Computed values

* CuAu-ordered InAlAs2 (P-4m2), Fe on In's site: r2SCAN+rVV10 with HSE06 band edges ZPL position for hole capture by a center of charge -1 0.85 eV, Franck–Condon shift for hole capture at charge -1 0.08 eV, emission peak energy for radiative hole capture in charge state -1 0.78 eV, spectral width of the emission at T = 300 K (h⁺ capture, initial q = -1) 0.15 eV
* beta-Si3N4, substitutional silver impurity at the silicon site: DFT-HSE06 ZPL position for hole capture by a center of charge -3 3.26 eV, Franck–Condon shift for hole capture at charge -3 0.76 eV, average phonon energy ⟨ħω⟩ for hole trapping at a defect of charge -3 84 meV, lower limit on the Huang–Rhys factor for hole capture by a center of charge -3 9.0, crossing-point barrier for nonradiative multiphonon hole capture by the center in charge state -3 2.06 eV, emission peak energy for radiative hole capture in charge state -3 2.50 eV